Calculated properties

Al₅GaP₄As₂ (space group No. 8) was studied in LAK (remark: doubtful: it includes the strain energy of another functional's geometry), where its ΔEf equals -0.67 eV/atom.
Within PBEsol+DMFT, Br_Cl in potassium hexachloromanganate(II) (space group No. 229) (1/18 substitution) is found to have a maximum PM-phase persistent d-shell moment of 4.872 μ_B and a max. d-shell μ_inst of 4.884 μ_B.
Y₅InAl₄ intermetallic (space group No. 123) was studied in GGA-PBEsol, where its bulk modulus B0 equals 68 GPa.
Within r2SCAN+rVV10, Li₄Al₂GaBSe₈ (space group No. 5) (remark: doubtful: it includes the strain energy of another functional's geometry) is found to have a formation energy referenced to the I4̄ phases of Li₂AlBSe₄ and Li₂AlGaSe₄ of 8.568 meV atom⁻¹.
Within r²SCAN, In substituting for Ge in WGe2 (space group I4/mmm) (1 in 18) is found to have a lattice parameter along the a axis of 3.335 Å, a unit cell dimension c of 8.252 Å, a ⟨d⟩ from the doped site to its 10 NNs of 2.785 Å and a relative change in volume per atom of 1.587 %.
The (010) face of europium(II) hydride (space group No. 62) (3.6 Å thick layer) was studied in r²SCAN, where its largest atomic spin magnetic moment equals 6.565 μ_B.
The (100) face of In₂PAs (space group No. 31) (8.5 Å thick layer) was studied in DFT-LDA, where its valence band maximum below the vacuum level equals 5.17 eV.
Tl_Cd in magnesium cadmium mercury sulfide (MgCdHg₂S₄) (space group No. 121) (1/8 substitution) was studied in GAM (remark: doubtful: the moment doesn't fit the electron count, so bands are partly filled on this k-mesh), where its net magnetic moment of the simulation cell (spin only) equals 0.750 μ_B and its largest atomic spin magnetic moment equals 0.168 μ_B.
Within HSE, Zr2TiO6 (space group P42/mnm) is found to have a lattice parameter along the a axis of 4.762 Å, a unit cell dimension c of 9.440 Å, a density of 5.062 g/cm^3, an average nearest-neighbor distance of 1.995 Å and a minimum distance between any two atoms of 1.959 Å.
The (110) face of Ba₃Ga₂ intermetallic (space group No. 15) (18.4 Å thick layer) was studied in optPBE-vdW (remark: doubtful: it includes the strain energy of another functional's geometry), where its γ_surf equals 0.44 J m-2.
Bᵢ⁰ in zirconium tantalum carbide (ZrTaC₂) (space group No. 166) (supercell of 32 atoms) was studied in r2SCAN+SOC, where its N(E) within ~0.4 eV of EF equals 0.262 states/eV per atom.
The (100) face of indium gallium arsenide (InGaAs₂) (space group No. 115) (10.4 Å thick layer) was studied in HSE, where its valence band maximum below the vacuum level equals 5.20 eV.
Sb_Ge (next to 4 Sn) in tin germanide (SnGe₂) (space group No. 119) (1/20 substitution) was studied in r2SCAN+SOC (remark: doubtful: it includes the strain energy of another functional's geometry), where its ΔE_sub equals 0.48 eV.
Within HSE, the (0001) face of Co₃Ga₄ intermetallic (space group No. 166) (19.2 Å thick layer) is found to have a workfunction of 4.56 eV.
strontium aluminum gallium sulfide (SrAlGaS₄) (space group No. 23) was studied in r²SCAN, where its bulk modulus B0 equals 40 GPa.
LaVO4 (space group P4/nbm) was studied in HSE, where its calculated minimum direct band gap equals 4.174 eV.
TiTaW₆ intermetallic (space group No. 123) was studied in r²SCAN, where its N(E) within ~0.4 eV of EF equals 0.587 states/eV per atom.
Si substituting for Ge in ThFe2Ge2 (space group I4/mmm) (1 in 10) was studied in OFR2 (remark: doubtful: it includes the strain energy of another functional's geometry), where its ΔE_sub equals -0.52 eV.
The (001) face of Fe₂Pt₂PdNi₂ intermetallic (space group No. 12) (11.7 Å thick layer) was studied in GGA-PBEsol, where its net magnetization equals 1.22 μ_B/atom.
Ga₄P₃Sb (space group No. 121) was studied in GGA-PBEsol, where its ΔEf equals -0.30 eV/atom.
Within RS-DDH+SOC, V_Te⁰ (site 2 of 3) in Pb₈Se₃Te₅ (space group No. 25) (supercell of 32 atoms) (remark: doubtful) is found to have a calculated E_LUMO − E_HOMO of 0.000 eV.
The (10-10) surface of ZrRh3Ge2 (space group P63/mmc) (3.7 Å film) was studied in HSE, where its workfunction equals 4.55 eV.
Zr_Bi in calcium bismuth oxide (CaBi₂O₄) (space group No. 12) (1/8 substitution) was studied in r²SCAN (remark: doubtful), where its net magnetic moment of the simulation cell (spin only) equals 0.333 μ_B and its largest atomic spin magnetic moment equals 0.024 μ_B.
S_Se⁰ in Mo₃ReS₆Se₂ (space group No. 25) (24-atom supercell, referenced to the pure elements) was studied in DFT-LDA (remark: doubtful: it includes the strain energy of another functional's geometry), where its defect formation enthalpy ΔHf equals -0.86 eV.
Ta substituting for Hf in Ba3Hf2ZrO9 (space group P-3m1) (1 in 6) was studied in GGA-PBEsol (remark: doubtful), where its net magnetic moment of the simulation cell (spin only) equals 0.463 μ_B and its largest atomic spin magnetic moment equals 0.073 μ_B.
Within r2SCAN+SOC, the (010) face of Sc₄SbBi₃ (space group No. 13) (8.3 Å thick layer) is found to have a workfunction of 4.01 eV.
The (010) face of MnFe₇ intermetallic (space group No. 65) (5.9 Å thick layer) was studied in MEAM (force field), where its γ_surf equals 2.25 J m-2.
Gaᵢ⁰ in scandium gallium aluminum nitride (ScGa₃Al₂N₆) (space group No. 146) (48-atom supercell, referenced to the pure elements) was studied in DFT-LDA (remark: doubtful: it includes the strain energy of another functional's geometry), where its defect formation enthalpy ΔHf equals 6.81 eV.
Within GGA-PBEsol, Mg_In (2-fold site) in In₂SnBi₂ intermetallic (space group No. 12) (1/12 substitution) is found to have a lattice parameter along the a axis of 9.461 Å, a b of 5.602 Å, a unit cell dimension c of 11.42 Å, a ⟨d⟩ from the doped site to its 2 NNs of 3.047 Å and a relative change in volume per atom of -0.413 %.
The (010) surface of MnFeGe (space group Pmmn) (7.5 Å film) was studied in HSE12s, where its workfunction equals 4.36 eV.
MnPt4Pd3 (space group I4/mmm) was studied in r²SCAN, where its N(E) within ~0.4 eV of EF equals 0.952 states/eV per atom, its spin polarisation near the Fermi level equals 6.15 % and its largest atomic spin magnetic moment equals 4.014 μ_B.
Within GGA-PBEsol, Hᵢ⁰ in Mg₄AlSn intermetallic (space group No. 123) (24-atom supercell, referenced to the pure elements) is found to have a defect formation enthalpy ΔHf of -0.01 eV.